{"formula": "Rh(111) with an adatom", "case": "reaction RhCl2(PMe3)2* → RhCl2(PMe3)2(g) at the added Rh atom (originally bonded to 3 Rh), 1.55 nm² cell", "xc": "rev-vdW-DF2//r2SCAN+rVV10", "remark": "not checked against measurements; a state may be metastable; its electronic state is in doubt; r2SCAN+rVV10's magnetism here may be an artefact", "E_des of the etch product [eV]": 3.82}
{"formula": "aqueous cleavage of the Hf-O bond of Hf(OH)3-OHf(OH)3 (a cluster model of HfO2) by oxalic acid", "case": "microsolvated by 3 extra waters, 1 mol/L etchant, metal binds the entering ligand first", "xc": "ωB97M-V/C-PCM//B3LYP-D4", "remark": "this method missed its lab check; no saddle was found, so a constrained structure stands in for it; includes the metal's uptake of water; the metal may hold too few waters; forms with a further bridge, which can be much lower, were left out", "G_rel of the 3rd TS (Hf-O bond-breaking step, T = 25 °C, zero at isolated reactants) [kJ mol⁻¹]": -96.4}
{"formula": "Pca2₁ HfO2 with 3.12% Be on cation sites, compensated by vacancies on 1.56% of O sites", "case": "(001) growth plane, -2% biaxial strain, disorder represented by a single quasi-random Hf31BeO63 supercell", "xc": "LDA", "remark": "not checked against measurements", "orientationally averaged static dielectric constant, clamped cell": 20.4, "out-of-plane static dielectric constant at fixed strain": 21.9, "⟨ε∞⟩": 5.09, "long-axis (a) static dielectric constant, strain-clamped": 17.7, "κ along b (static, fixed strain)": 21.6, "static dielectric constant parallel to the polarization axis c at constant strain": 21.9}
{"formula": "removal of one oxygen atom from an isolated SO(OH)2 molecule to leave S(OH)2", "case": "parent molecule: sulfurous acid", "xc": "B2GP-PLYP-D3(BJ)//ωB97X-D3(BJ)", "remark": "not checked against measurements", "0 K bond dissociation energy [eV]": 4.86}
{"formula": "amorphous oxide with a metal composition of In:Ga:Zn = 1:3:6", "case": "O atom (neighbours Zn at 1.87 Å (which has 4 O), In at 2.05 Å (5 O), In at 2.07 Å (6 O); 2.4 Å from the defect) at interstitial H (charge -1; as H on metal; nearest metals Ga at 1.6 Å, Zn at 2.1 Å, In at 2.7 Å, Zn at 3.2 Å and Ga at 3.3 Å)", "xc": "LAK on r2SCAN geometries", "remark": "such values missed their lab check; a learned potential made the glass; usually not the lowest form at this charge; includes a lasting rearrangement of the glass", "¹⁷O quadrupole coupling C_Q (eQV_zz/h) [MHz]": 4.18, "quadrupolar asymmetry": 0.27}
{"formula": "Al_Hf point defect in a-HfO2 sandwiched by Pt(111) contacts", "case": "amorphous HfO2 region, 9.0 Å away from the last atomic plane of the electrode at interface 2, bonded to 7×O, 9.9×10¹³ cm⁻²", "xc": "LAK", "remark": "one site in one model; the defect moves or rebonds away from this site; run without spin", "defect charge state with EF aligned to the electrode Fermi level [e]": -1, "electrons donated by the defect to the electrode (Bader)": -0.41, "charge state of the Al atom by Bader charge partitioning [e]": 2.58}
{"formula": "Rh at an Ti site in a-Ru50Ti50", "case": "averaged over the different sites", "xc": "r2SCAN", "remark": "not checked against measurements; a learned potential made the glass; only 1 site gave a value", "substitution energy relative to bulk Rh and bulk Ti [eV]": 0.40}
{"formula": "P at the coincidence-site interface formed by Ru(0001) and low (α) quartz SiO2(0001) with O termination", "case": "one solute atom per 0.82 nm², with SiO2 strained -0.9% and -0.9% to fit a 13:4 surface-cell match at 13.9° rotation", "xc": "PBEsol", "remark": "not checked against measurements; an idealized interface, with no sites tried inside the SiO2", "solute binding energy at the most stable site relative to a substitutional site in bulk Ru, negative if bound [eV]": -1.86}
{"formula": "bare (0001)-oriented ruthenium surface", "case": "ordered monolayer of the phosphonic acid C6H7O3P (R-PO(OH)2 → RPO3* + H2, R = phenyl), 2-molecule cell, 4.54 molecules/nm²", "xc": "r2SCAN+rVV10 on rev-vdW-DF2 geometries", "remark": "this kind of calculation missed its lab check; such changes were mostly too negative", "work function shift relative to the uncoated surface [eV]": -1.24}
{"formula": "interstitially incorporated Sn in amorphous Ta50Si20N30", "case": "initially placed in the largest voids and relaxed, averaged over sites", "xc": "PBEsol on r2SCAN geometries", "remark": "the same calculation in r2SCAN missed its lab check; a learned potential made the glass; single hops understate the barrier to diffusion", "Em of the easiest single hop [eV]": 1.81, "solution energy at the easiest hop's saddle against bulk Sn [eV]": 3.46}
{"formula": "amorphous oxide of In and Zn in the atomic ratio 1:3", "case": "O atom (neighbours Zn at 1.93 Å (which has 4 O), Zn at 1.96 Å (3 O), Zn at 1.98 Å (4 O), In at 2.18 Å (5 O); 2.78 Å from the defect) at interstitial H (charge 0; as H on metal; nearest metals Zn at 1.6 Å, Zn at 1.7 Å, Zn at 2.8 Å, In at 2.9 Å and Zn at 3.4 Å)", "xc": "r2SCAN", "remark": "a learned potential made the glass; the structure isn't a minimum in HSE06; this form is never the stable one in HSE06", "Ns↑ − Ns↓ in the atom's PAW sphere [electrons]": 0.002, "p-projected spin density integrated over the atomic PAW sphere [electrons]": 0.088}
{"formula": "wurtzite GaN", "sg": "P63mc", "case": "W on Ga's site, charge +3, no free-carrier scattering, averaged over directions", "xc": "HSE06 (partly with r2SCAN force constants) + T-matrix and Boltzmann transport", "remark": "the same calculation in r2SCAN missed its lab check on dopants that give free carriers; the defect's scattering is probably a little low; from a small supercell, whose images affect the defect strongly", "threshold defect concentration (10% decrease in lattice thermal conductivity κ_lat, 300 K) [cm⁻³]": 3.2e+18, "threshold defect concentration (50% decrease in lattice thermal conductivity κ_lat, 300 K) [cm⁻³]": 4.8e+19}
{"formula": "interstitial H in amorphous In-Ga-Zn oxide (In:Ga:Zn = 5:1:3)", "case": "mean over sites", "xc": "HISS", "remark": "a learned potential made the glass; leaves out levels buried in the valence band, so may be too shallow", "occupied H single-particle level referenced to the conduction band edge, charge -1 [eV]": -2.37}
{"formula": "a shorted capacitor of wurtzite Al0.67Sc0.33N (0001) between V(001) electrodes", "case": "8 cation planes thick, ordered alloy with zigzag chains of the rarer cation, bcc V strained to fit the film, single domain, at the interface that the polarization points toward", "xc": "r2SCAN+rVV10", "remark": "not checked against measurements; the electrode is strained by up to 5.4%; an interface reacted", "distance along the interface normal from the film's last cations to the 1st electrode layer [angstrom]": 2.18, "vertical buckling in the electrode's terminating layer at the interface [angstrom]": 0.33, "Bader charge summed over the near half of the electrode, per interface area [e/nm²]": 5.56, "mean Bader charge on the outermost nitrogen atoms of the film [e]": -2.12, "maximum N–cation rumpling at the film's termination (positive for N outward) [angstrom]": 1.93}
{"formula": "amorphous form of InGaZnO4", "case": "O atom (bonded to 3 In; 2.27 Å from the defect) at interstitial H (charge +1; as a hydroxyl; nearest metals In at 2.4 Å, In at 2.6 Å, Ga at 2.9 Å, In at 3.0 Å and Ga at 3.1 Å)", "xc": "HSE06 on r2SCAN geometries", "remark": "such values missed their lab check; a learned potential made the glass", "¹⁷O quadrupole coupling C_Q (eQV_zz/h) [MHz]": 4.80}
{"formula": "gas-phase dissociative electron attachment e⁻ + SnCl3(NEtMe) → SnCl2(NEtMe)⁻ + Cl", "xc": "r2SCAN-D4//ωB97X-D3(BJ)", "remark": "not checked against measurements", "0 K thermochemical limit for the reaction [eV]": 0.25}